formula & symmetry & system & functional & remark & result \\
\hline
Ag5ZnIn & P4/mmm & neutral In interstitial, 28-atom cell & r2SCAN meta-GGA & - & electronic density of states near the Fermi level (within about 0.4 eV) 0.282 states/eV per atom \\
K$_{2}$TeBr$_{4}$I$_{2}$ & C2/m, #12 & - & vdW-DF-cx & - & CBM effective mass 0.71 m₀ \\
AlIn$_{5}$As$_{6}$ & P$\bar{1}$, #2 & neutral In-on-Al antisite (InAl), 48-atom simulation cell & OFR2 & - & electronic density of states near the Fermi level (within about 0.4 eV) 0.489 states/eV per atom \\
(11$\bar{2}$0) WMnBaO$_{6}$ surface & P312, #149 & thickness t = 7.6 Å & LDA+U & - & VBM depth below vacuum 6.14 eV \\
(100) CuCo$_{2}$Zr$_{2}$ surface & P4/mbm, #127 & thickness t = 13.2 Å & HSE12s & - & electronic density of states near the Fermi level (within about 0.2 eV) 0.772 states/eV per atom \\
(0001) Sn$_{3}$Au$_{2}$ surface & P6$_{3}$/mmc, #194 & thickness t = 6.6 Å & r2SCAN meta-GGA & - & electron work function 4.11 eV \\
Zn$_{7}$S$_{3}$Se$_{4}$ & Imm2, #44 & - & r2SCAN meta-GGA & - & directionally averaged hole effective mass (harmonic mean) 0.370 m₀ \\
ordered In$_{0.5}$Ga$_{0.125}$Al$_{0.375}$Sb & R3m, #160 & Cd at the In position (CdIn) (site 1 of 2), sublattice concentration 1/8 & GAM & doubtful: it includes the strain energy of another functional's geometry & substitution energy E$_{sub}$ 0.48 eV \\